Computed values

trigonal Fe2Te in P-3m1, substitutional indium impurity at the iron site (In_Fe) (10-fold site), 1 in 16
functional: r2SCAN+D3(BJ)
a: 4.197 Å
cell length c: 7.714 Å
average distance from the dopant site to its 10 nearest neighbors: 2.843 Å
change in average atomic volume: 3.203 %

V8Sn in I4/mmm, (101) surface, 8.6 Å film
functional: HSE06
work function φ: 3.63 eV

tetragonal Zr4RuRh (110) in P4/mmm, 4.6 Å film
functional: r2SCAN+rVV10
calculated band gap: 0.00 eV

CoSb2-type IrN2, substitutional arsenic impurity at the nitrogen site (As_N) (site 1 of 2), 1 in 32
functional: r2SCAN
a: 4.875 Å
cell length b: 4.945 Å
cell length c: 4.926 Å
average distance from the impurity site to its closest neighbour: 1.733 Å
change in average atomic volume: 2.724 %